SCAN gives the Ir-Rh compound IrRh4 (space group I4/m, no. 87) a density of states within about 0.2 eV of the Fermi energy of 1.187 states/eV per atom.

HSE predicts that Lu2ZnNi2 (space group Immm) (-1.5% uniaxial strain along [100]) has a density of states within about 0.2 eV of the Fermi energy of 0.466 states/eV per atom, an E(ε) − E(0) of 1.322 meV/atom and a σ (uniaxial, tension positive) of -1.511 GPa.

r²SCAN predicts that Y6NiGe2 (space group P-62m) (+1% biaxial strain in the (10-10) plane) has a density of states within about 0.2 eV of the Fermi energy of 1.305 states/eV per atom, an E(ε) − E(0) of 0.908 meV/atom and a half-trace of the in-plane stress tensor (compression negative) of 0.685 GPa.

AM05 predicts that Y2ZrC3 (yttrium zirconium carbide) (space group P-3m1, no. 164) (at the lattice parameters of Y2ZrN3) has a density of states within about 0.2 eV of the Fermi energy of 0.552 states/eV per atom.